DFT results

GGA-PBEsol run on MgZn3TeS2Se [Amm2] (remark: doubtful) finished: mean high-frequency relative permittivity = 6.726, mean long-wavelength refractive index = 2.593
GGA-PBEsol run on Ba2Sb2Se5 [P21/c] (remark: doubtful) finished: mean high-frequency relative permittivity = 10.00, mean long-wavelength refractive index = 3.162
GGA-PBEsol run on Al2S3 [Cc] finished: mean high-frequency relative permittivity = 5.173, mean long-wavelength refractive index = 2.274
r²SCAN run on Ca2C3 [Pnnm] finished: mean high-frequency relative permittivity = 5.592, mean long-wavelength refractive index = 2.365
r2SCAN+D3(BJ)-ATM run on β-SbO2 [C2/c] finished: mean high-frequency relative permittivity = 4.790, mean long-wavelength refractive index = 2.189 [lab value: SbO2 (cervantite, Pna21): refractive index 2 (at 589 nm, single value listed)]
GGA-PBEsol run on Ca4BiS2I [I4/mmm] (remark: doubtful) finished: mean high-frequency relative permittivity = 7.470, mean long-wavelength refractive index = 2.733
r²SCAN run on BeInAlSe2S2 [C2] finished: mean high-frequency relative permittivity = 5.557, mean long-wavelength refractive index = 2.357
GGA-PBEsol run on MgHgS2 [R3m] (remark: doubtful) finished: mean high-frequency relative permittivity = 6.918, lattice thermal conductivity perpendicular to the c axis at room temperature = 4.495 W/(m K), mean long-wavelength refractive index = 2.630
GGA-PBEsol run on SrCu2O4 [I41/a] (remark: doubtful) finished: mean high-frequency relative permittivity = 9.285, directionally averaged lattice thermal conductivity κL at room temperature = 12.22 W/(m K), lattice thermal conductivity perpendicular to the c axis at room temperature = 12.02 W/(m K), c-axis phonon thermal conductivity κph at room temperature = 12.63 W/(m K), average lattice thermal conductivity of the isotopically pure crystal at room temperature = 12.29 W/(m K), mean long-wavelength refractive index = 3.047
GGA-PBEsol run on LiGaSTe [Cc] finished: mean high-frequency relative permittivity = 6.597, mean long-wavelength refractive index = 2.568
GGA-PBEsol run on NaAgZnSiTe4 [I-4] (remark: doubtful) finished: mean high-frequency relative permittivity = 8.521, mean long-wavelength refractive index = 2.919
SG4 run on PbN3Cl [P21/m] finished: mean high-frequency relative permittivity = 5.281, mean long-wavelength refractive index = 2.298
GGA-PBEsol run on Na2LiAg3C6 [R32] finished: mean high-frequency relative permittivity = 3.846, mean long-wavelength refractive index = 1.961
r2SCAN+D4 run on Rb4AuI3 [Cmmm], under 4 GPa finished: mean high-frequency relative permittivity = 3.259, mean long-wavelength refractive index = 1.805
GGA-PBEsol run on Mg2NbN3 [C2/m] (remark: doubtful) finished: mean high-frequency relative permittivity = 9.493, mean long-wavelength refractive index = 3.081
GGA-PBEsol run on Al3GaS6 [P1] finished: mean high-frequency relative permittivity = 5.428, mean long-wavelength refractive index = 2.330
r2SCAN+D3(BJ)-ATM run on Ga3AlP2As2 [Fmm2] finished: mean high-frequency relative permittivity = 9.588, mean long-wavelength refractive index = 3.096
AK13 run on RbKZnO2 [I4mm] finished: mean high-frequency relative permittivity = 2.514, mean long-wavelength refractive index = 1.586, double refraction (ne − no) = 0.114
GGA-PBEsol run on AgTeO [P1] (remark: doubtful) finished: mean high-frequency relative permittivity = 11.28, mean long-wavelength refractive index = 3.359
DFT-LDA run on double perovskite Ba2LuBiO6 finished: mean high-frequency relative permittivity = 5.016, mean long-wavelength refractive index = 2.240, double refraction (ne − no) = 0.000
AM05 run on NaLi3HfS4 [P-43m] finished: mean high-frequency relative permittivity = 3.302, mean long-wavelength refractive index = 1.817, double refraction (ne − no) = 0.000
r2SCAN+D3(BJ)-ATM run on BaAu2SiTe3Se [P1] (remark: doubtful) finished: mean high-frequency relative permittivity = 7.629, mean long-wavelength refractive index = 2.762
r²SCAN run on K3Ag3As2 [R-3m] finished: mean high-frequency relative permittivity = 7.243, mean long-wavelength refractive index = 2.691
GGA-PBEsol run on Zn2Hg2SeS3 [P1] (remark: doubtful) finished: mean high-frequency relative permittivity = 8.553, mean long-wavelength refractive index = 2.925
r²SCAN run on NaAgCdGeSe4 [I-4] (remark: doubtful) finished: mean high-frequency relative permittivity = 6.198, mean long-wavelength refractive index = 2.490
HLE16 run on LiAgF2 [P63/mmc] finished: mean high-frequency relative permittivity = 2.406, mean long-wavelength refractive index = 1.551, double refraction (ne − no) = -0.006
r²SCAN run on Mg3ZnGe2O8 [R-3m] finished: mean high-frequency relative permittivity = 3.404, mean long-wavelength refractive index = 1.845, double refraction (ne − no) = -0.034
r²SCAN run on CsK2TeH [P4/mmm] finished: mean high-frequency relative permittivity = 3.676, mean long-wavelength refractive index = 1.917, double refraction (ne − no) = 0.005
GGA-PBEsol run on KBrF2 [P63/mmc] finished: mean high-frequency relative permittivity = 2.218, mean long-wavelength refractive index = 1.489, double refraction (ne − no) = 0.216
r²SCAN run on Sr2YScAg2Se6 [Cm] (remark: doubtful) finished: mean high-frequency relative permittivity = 7.173, mean long-wavelength refractive index = 2.678
GGA-PBEsol run on KRb4CuO2Se [P4/mmm] (remark: doubtful) finished: mean high-frequency relative permittivity = 3.383, mean long-wavelength refractive index = 1.839
r²SCAN run on Ba2Cu2STeSe [Cm] (remark: doubtful) finished: mean high-frequency relative permittivity = 7.491, mean long-wavelength refractive index = 2.737